Calculated properties

Cu2FeSc3O7 (copper iron scandium oxide) (#160) by r2SCAN+U -> spin-spiral stabilization energy relative to the most stable collinear configuration 16.5 meV per magnetic atom, spin-spiral rotation angle per unit length 369 ° per nm, spin-spiral wavelength λ 10 Å, deviation from collinearity of the nearest mutually rotated spins in the spin spiral 60 °
Cr2W2O9 (chromium tungsten oxide) (#15) by r2SCAN meta-GGA -> spin-spiral stabilization energy relative to the most stable collinear configuration 0.0 meV per magnetic atom, spin-spiral rotation angle per unit length 0 ° per nm, deviation from collinearity of the nearest mutually rotated spins in the spin spiral 0.00 °
Fe5GaAl4 intermetallic (#123) by r2SCAN meta-GGA -> spin-spiral stabilization energy relative to the most stable collinear configuration 0.0 meV per magnetic atom, proportion of the spin-twist energy penalty cancelled by competing interactions 55 %, deviation from collinearity of the nearest mutually rotated spins in the spin spiral 0.00 °, spin-spiral rotation angle per unit length 0 ° per nm
Y2Mo2O7 (yttrium molybdenum oxide) (#88) by r2SCAN+U -> spin-spiral stabilization energy relative to the most stable collinear configuration 0.0 meV per magnetic atom, proportion of the spin-twist energy penalty cancelled by competing interactions 10 %, deviation from collinearity of the nearest mutually rotated spins in the spin spiral 0.00 °, spin-spiral rotation angle per unit length 0 ° per nm
MoPO4 (Cmcm) by r2SCAN+U -> spin-spiral stabilization energy relative to the most stable collinear configuration 0.0 meV per magnetic atom, spin-spiral rotation angle per unit length 0 ° per nm, deviation from collinearity of the nearest mutually rotated spins in the spin spiral 0.00 °
Ni5O8 (nickel oxide) (#166) by r2SCAN+U -> spin-spiral stabilization energy relative to the most stable collinear configuration 0.0 meV per magnetic atom, proportion of the spin-twist energy penalty cancelled by competing interactions 20 %, deviation from collinearity of the nearest mutually rotated spins in the spin spiral 0.00 °, spin-spiral rotation angle per unit length 0 ° per nm
InWO4 (indium tungsten oxide) (#65) by r2SCAN+U -> spin-spiral stabilization energy relative to the most stable collinear configuration 0.0 meV per magnetic atom, deviation from collinearity of the nearest mutually rotated spins in the spin spiral 0.00 °, spin-spiral rotation angle per unit length 0 ° per nm
Y2CuMnO5 (yttrium copper manganese oxide) (#31) by r2SCAN+U -> spin-spiral stabilization energy relative to the most stable collinear configuration 2.3 meV per magnetic atom, spin-spiral rotation angle per unit length 359 ° per nm, spin-spiral wavelength λ 10 Å, deviation from collinearity of the nearest mutually rotated spins in the spin spiral 64 °
MnGaAlTe3Se (#31) by r2SCAN+rVV10 -> spin-spiral stabilization energy relative to the most stable collinear configuration 7.3 meV per magnetic atom, spin-spiral rotation angle per unit length 271 ° per nm, spin-spiral wavelength λ 13 Å, deviation from collinearity of the nearest mutually rotated spins in the spin spiral 68 °
MnVF4 (Cmmm) by r2SCAN+U -> spin-spiral stabilization energy relative to the most stable collinear configuration 0.0 meV per magnetic atom, spin-spiral rotation angle per unit length 0 ° per nm, deviation from collinearity of the nearest mutually rotated spins in the spin spiral 0.00 °, proportion of the spin-twist energy penalty cancelled by competing interactions 10 %
Cu2Co3O5 (Pc) by r2SCAN+U -> spin-spiral stabilization energy relative to the most stable collinear configuration 3.4 meV per magnetic atom, spin-spiral rotation angle per unit length 439 ° per nm, spin-spiral wavelength λ 8 Å, deviation from collinearity of the nearest mutually rotated spins in the spin spiral 53 °
Re3Fe4Pd intermetallic (#187) by r2SCAN meta-GGA -> spin-spiral stabilization energy relative to the most stable collinear configuration 0.0 meV per magnetic atom, spin-spiral rotation angle per unit length 0 ° per nm, deviation from collinearity of the nearest mutually rotated spins in the spin spiral 0.00 °
Na9Fe4Mo5O24(PO4) (#160) by r2SCAN+U -> spin-spiral stabilization energy relative to the most stable collinear configuration 15.4 meV per magnetic atom, spin-spiral rotation angle per unit length 367 ° per nm, spin-spiral wavelength λ 10 Å, deviation from collinearity of the nearest mutually rotated spins in the spin spiral 60 °
MnVSiO4 (#62) by r2SCAN+U -> spin-spiral stabilization energy relative to the most stable collinear configuration 0.5 meV per magnetic atom, spin-spiral rotation angle per unit length 56 ° per nm, spin-spiral wavelength λ 64 Å, deviation from collinearity of the nearest mutually rotated spins in the spin spiral 17 °
Co4Al3Ge (cobalt aluminum germanide) (#229) by r2SCAN meta-GGA -> spin-spiral stabilization energy relative to the most stable collinear configuration 0.0 meV per magnetic atom, spin-spiral rotation angle per unit length 0 ° per nm, deviation from collinearity of the nearest mutually rotated spins in the spin spiral 0.00 °, proportion of the spin-twist energy penalty cancelled by competing interactions 30 %
TiFePd6 (P63/mmc) by r2SCAN meta-GGA -> spin-spiral stabilization energy relative to the most stable collinear configuration 0.0 meV per magnetic atom, spin-spiral rotation angle per unit length 0 ° per nm, deviation from collinearity of the nearest mutually rotated spins in the spin spiral 0.00 °
BaCu2O3 (barium copper oxide) (#141) by r2SCAN+U -> spin-spiral stabilization energy relative to the most stable collinear configuration 1.0 meV per magnetic atom, spin-spiral rotation angle per unit length 348 ° per nm, spin-spiral wavelength λ 10 Å, deviation from collinearity of the nearest mutually rotated spins in the spin spiral 71 °
WMoO4 (tungsten molybdenum oxide) (#26) by r2SCAN+U -> spin-spiral stabilization energy relative to the most stable collinear configuration 0.0 meV per magnetic atom, spin-spiral rotation angle per unit length 0 ° per nm, deviation from collinearity of the nearest mutually rotated spins in the spin spiral 0.00 °, proportion of the spin-twist energy penalty cancelled by competing interactions 40 %
Y2MnNi2Ge5 (yttrium manganese nickel germanide) (#72) by r2SCAN meta-GGA -> spin-spiral stabilization energy relative to the most stable collinear configuration 0.0 meV per magnetic atom, spin-spiral rotation angle per unit length 0 ° per nm, deviation from collinearity of the nearest mutually rotated spins in the spin spiral 0.00 °
Zn2Fe3In6VO18 (#189) by r2SCAN+U -> spin-spiral stabilization energy relative to the most stable collinear configuration 0.0 meV per magnetic atom, spin-spiral rotation angle per unit length 0 ° per nm, deviation from collinearity of the nearest mutually rotated spins in the spin spiral 0.00 °
Ca5MgFe4(CO2)2(CO3)12 (#2) by r2SCAN+U -> spin-spiral stabilization energy relative to the most stable collinear configuration 1.3 meV per magnetic atom, spin-spiral wavelength λ 15 Å, spin-spiral rotation angle per unit length 242 ° per nm
inverse spinel NiAl2O4 (#74) by r2SCAN+U -> spin-spiral stabilization energy relative to the most stable collinear configuration 0.0 meV per magnetic atom, deviation from collinearity of the nearest mutually rotated spins in the spin spiral 0.00 °, spin-spiral rotation angle per unit length 0 ° per nm
Fe3CoAs4 (P21/m) by r2SCAN meta-GGA -> spin-spiral stabilization energy relative to the most stable collinear configuration 0.0 meV per magnetic atom, spin-spiral rotation angle per unit length 0 ° per nm, deviation from collinearity of the nearest mutually rotated spins in the spin spiral 0.00 °
CsV3TeSe2 (#11) by r2SCAN+D4 -> spin-spiral stabilization energy relative to the most stable collinear configuration 0.0 meV per magnetic atom, spin-spiral rotation angle per unit length 0 ° per nm, deviation from collinearity of the nearest mutually rotated spins in the spin spiral 0.00 °
ZrV3O9 (zirconium vanadium oxide) (#9) by r2SCAN+U -> spin-spiral stabilization energy relative to the most stable collinear configuration 0.0 meV per magnetic atom, deviation from collinearity of the nearest mutually rotated spins in the spin spiral 0.00 °, spin-spiral rotation angle per unit length 0 ° per nm
Rb6Cu4Pd5S12 (rubidium copper palladium sulfide) (#12) by r2SCAN+rVV10 -> spin-spiral stabilization energy relative to the most stable collinear configuration 0.0 meV per magnetic atom, spin-spiral rotation angle per unit length 0 ° per nm, deviation from collinearity of the nearest mutually rotated spins in the spin spiral 0.00 °, proportion of the spin-twist energy penalty cancelled by competing interactions 15 %
ErMnSi (erbium manganese silicide) (#62) by r2SCAN meta-GGA -> spin-spiral stabilization energy relative to the most stable collinear configuration 0.0 meV per magnetic atom, spin-spiral rotation angle per unit length 0 ° per nm, deviation from collinearity of the nearest mutually rotated spins in the spin spiral 0.00 °
Mn3Ni2N (manganese nickel nitride) (#213) by r2SCAN meta-GGA -> spin-spiral stabilization energy relative to the most stable collinear configuration 0.0 meV per magnetic atom, spin-spiral rotation angle per unit length 0 ° per nm, deviation from collinearity of the nearest mutually rotated spins in the spin spiral 0.00 °
SrMnO2 (strontium manganese oxide) (#36) by r2SCAN meta-GGA -> spin-spiral stabilization energy relative to the most stable collinear configuration 2.3 meV per magnetic atom, spin-spiral rotation angle per unit length 478 ° per nm, spin-spiral wavelength λ 8 Å, deviation from collinearity of the nearest mutually rotated spins in the spin spiral 25 °
Ca4NiO5 (calcium nickel oxide) (#51) by r2SCAN+U -> spin-spiral stabilization energy relative to the most stable collinear configuration 0.7 meV per magnetic atom, deviation from collinearity of the nearest mutually rotated spins in the spin spiral 76 °
VO (Cmcm) by r2SCAN+U -> spin-spiral stabilization energy relative to the most stable collinear configuration 0.0 meV per magnetic atom, spin-spiral rotation angle per unit length 0 ° per nm, deviation from collinearity of the nearest mutually rotated spins in the spin spiral 0.00 °, proportion of the spin-twist energy penalty cancelled by competing interactions 70 %
pseudobrookite Fe2TiO5 by r2SCAN+U -> spin-spiral stabilization energy relative to the most stable collinear configuration 0.0 meV per magnetic atom, spin-spiral rotation angle per unit length 0 ° per nm, deviation from collinearity of the nearest mutually rotated spins in the spin spiral 0.00 °